Computed values

When TaTiCo6 (I4mm) is calculated with DFT-PBEsol, the volume per atom is 11 A^3/atom.
We ran SCAN+rVV10 on AuAgCl6 (P312) (biaxial ε∥ = +1.5%, (0001) plane) and found that its calculated band gap is 0.6 eV.
We ran DFT-HSE06 on Sc4PtCu2Ga (R-3m) and found that its calculated band gap is 0.0 eV.
When ZrPtSi (Pnma) (+3.6% strain along the [100] axis, no transverse cell relaxation) is calculated with optPBE-vdW, the calculated band gap is 0.0 eV.
We ran HSEsol on Cd7ZnS6Se2 (P3m1) and found that its calculated band gap is 1.6 eV.
We ran vdW-DF2 on TiTcPtAl (F-43m) (remark: without LO-TO splitting) and found that its top zone-centre optical mode is 285 cm⁻¹.
We ran DFT-HSE06 on Rb2SBr4 (I4/mmm) and found that its average electron effective mass is 0.70 m_0.
When TiZnGa (P63/mmc) is calculated with PET-OMat-S (machine-learned potential), the ΔEf is -0.3 eV/atom.
We ran DFT-PBEsol on Na2ScSbSe4 (P2/m) (remark: doubtful) and found that its low-frequency dielectric constant is 26.
When ScZr4Tl5 (P4/mmm) is calculated with PET-OMat-S (machine-learned potential), the bulk modulus is 79 GPa.
We ran rev-vdW-DF2 on Hf2SnS2Se4 (P3m1) (under 1 GPa) and found that its volume per atom is 24 A^3/atom.
We ran PET-OMAD-S+D3(BJ) (machine-learned potential) on LaH2Cl (R-3m) and found that its lowest optical phonon frequency at Γ (imaginary shown as negative) is 57.06 cm⁻¹.